Calculated properties

Formula	Space group	System	Theory	Remark	Result
KIrS2	R-3m	neutral Ir vacancy, 28-atom cell	r2SCAN meta-GGA	-	average nearest-neighbor outward relaxation at the defect site 0.243 Å; largest displacement magnitude among host-lattice atoms 0.245 Å
Ti3Ir2Pd	P4/mmm, no. 123	-	r2SCAN meta-GGA	-	lattice parameter along the a axis 2.900 Å; c 10.77 Å; ρ_calc 11.64 g/cm^3; mean NN distance 2.705 Å; shortest interatomic distance 2.684 Å
Au3Al3SeS5	Cm, no. 8	-	DFT (PBEsol)	doubtful	electron band mass 0.30 m_e
TiTe (titanium(II) telluride)	Pnma, no. 62	(100)-oriented surface, film 10.1 angstroms in thickness	HSE06 hybrid DFT	-	density of states N(E) averaged over approximately EF ± 0.2 eV 0.340 states/eV per atom
Ba2Mg5Si3	P4mm, no. 99	-	r2SCAN meta-GGA	-	lattice parameter along the a axis 4.647 Å; c 11.81 Å; ρ_calc 3.127 g/cm^3; mean NN distance 2.854 Å; mean nearest-neighbour (NN) distance of barium for a coordination number of 12 3.556 Å
La3HfSb5	P63/mcm, no. 193	neutral lanthanum vacancy (V_La), 36-atom supercell	r2SCAN meta-GGA	-	density of states N(E) averaged over approximately EF ± 0.4 eV 0.401 states/eV per atom
Li2ZrF6 (dilithium hexafluorozirconate)	P-31m, no. 162	(11-20)-oriented surface, film 7.5 angstroms in thickness	DFT (PBEsol)	-	conduction band minimum below the vacuum level 3.49 eV
Al3BP2As2	Pmm2, no. 25	-	DFT-LDA	-	calculated largest energy gap near the Fermi level 0.678 eV; calculated gap between the highest occupied and lowest unoccupied levels 0.678 eV
perovskite YTiO3	-	oxygen-site germanium (Ge_O) (4-fold site), 1 of 24 replaced	r2SCAN meta-GGA	-	lattice parameter along the a axis 5.450 Å; b lattice parameter 8.256 Å; c 5.382 Å; ⟨dNN⟩ (dopant site, 4-fold coordination) 2.561 Å; change in cell volume per atom 5.266 %
Cs2OsCl6 (cesium hexachloroosmate(IV))	Fm-3m, no. 225	neutral cesium vacancy (V_Cs), vs. pure elements, 36 atoms/cell	DFT (PBEsol)	-	formation enthalpy 3.97 eV
Ti2C	I41/amd	Pb substituting for Ti, 1 in 16	r2SCAN meta-GGA	-	energy of substitution 3.56 eV
Ti2Si	I4/mcm	(100) surface, 12.2 Å film	r2SCAN meta-GGA	-	surface energy γ 2.86 J m-2
Ti2Ni3Si4	Cmce, no. 64	-	r2SCAN+rVV10	-	density of states N(E) averaged over approximately EF ± 0.4 eV 0.435 states/eV per atom
Ge3Si3N8	P3, no. 143	neutral lithium in an interstitial position (Li_i), vs. pure elements, 28 atoms/cell	DFT-LDA	doubtful: it includes the strain energy of another functional's geometry	formation enthalpy 0.70 eV
Mg3In2Ge3N8	P-4, no. 81	magnesium-site zinc (Zn_Mg) (site 1 of 2), 1 of 6 replaced	HSE06 hybrid DFT	-	energy of substitution 1.45 eV
Hf2Ta2C3	C2/m, no. 12	-	SCAN+rVV10	-	density of states N(E) averaged over approximately EF ± 0.2 eV 0.272 states/eV per atom